HSE06 predicts that a native C interstitial paired with Si-site Ga in 4H-silicon carbide (4H polytype, charge 0, spin 1/2, on the quasi-cubic site of Si, about Cs symmetry, nucleus: C with 3 Si at 1.85 to 1.86 Å and 1 Ga at 1.96 Å, 2.86 Å from the atom with the most spin, mean of 2 alike) has an isotropic ¹³C hyperfine coupling a of 8.27 MHz, an axial ¹³C hyperfine coupling b (A∥ = a + 2b) of 1.16 MHz, a net spin on the atom (in its Voronoi cell) of 0.009 electrons, a net s spin on the atom (in its PAW sphere) of 0.001 electrons and a net p spin on the atom (in its PAW sphere) of 0.004 electrons.
HSE06 gives a substitutional Rh atom in diamond (carbon) (charge 0, spin 1/2, about C3v symmetry, nucleus: C with 4 C at 1.49 to 1.56 Å and 1 Rh at 2.49 Å, 1.49 Å from the atom with the most spin, mean of 3 alike) an isotropic ¹³C hyperfine coupling a of -17.2 MHz, an axial ¹³C hyperfine coupling b (A∥ = a + 2b) of 0.68 MHz, a net spin on the atom (in its Voronoi cell) of 0.000 electrons, a net s spin on the atom (in its PAW sphere) of -0.003 electrons and a net p spin on the atom (in its PAW sphere) of -0.012 electrons.
r2SCAN on HSE06 geometries predicts that C on N's site next to C on N's site in Si2N2O (space group Cmc21) (charge -1, spin 1/2, about C1 symmetry, nucleus: C with 3 Si at 1.78 to 1.80 Å, part of the defect and with the most spin) (remark: in a test radical the isotropic part was over 25% off the all-electron value) has an isotropic ¹³C hyperfine coupling a of 85.2 MHz and an axial ¹³C hyperfine coupling b (A∥ = a + 2b) of 56.5 MHz.
PBEsol on HSE06 geometries gives C on As's site next to Ga on As's site in zinc-blende GaAs (space group F-43m) (charge 0, spin 1/2, about Cs symmetry, nucleus: C with 4 Ga at 1.98 to 2.07 Å, part of the defect, 4.34 Å from the atom with the most spin) (remark: probably depends on the cell's size) an isotropic ¹³C hyperfine coupling a of -0.32 MHz, an axial ¹³C hyperfine coupling b (A∥ = a + 2b) of 0.21 MHz and a net spin on the atom (in its Voronoi cell) of 0.001 electrons.
r2SCAN on HSE06 geometries predicts that C on N's site next to a vacancy of B in h-BN (space group P63/mmc) (at the measured lattice, charge -1, spin 1/2, about C1 symmetry, nucleus: C with 2 B at 1.56 to 1.69 Å and 1 N at 1.59 Å, part of the defect and with the most spin) (remark: a lower, rearranged state exists; in a test radical the isotropic part was over 25% off the all-electron value) has an isotropic ¹³C hyperfine coupling a of 129 MHz and an axial ¹³C hyperfine coupling b (A∥ = a + 2b) of 59.8 MHz.